## Ta₈Ag₉O₂₄ (space group R-3)
DFT (r2SCAN) results
net magnetic moment μ: 0.00 μB per atom